interstitial H near the interface of amorphous HfO2 on monolayer WS2, 6.0 Å into the amorphous HfO2 from interface 1, bonded to 1 O at charge +1, bonded to 2 Hf at charge -1
functional: TASK
remark: one site in one model; shallow levels aren't counted; its depth differs with its charge
charge state of lowest formation energy for EF from Ev to Ec of monolayer WS2: 1 e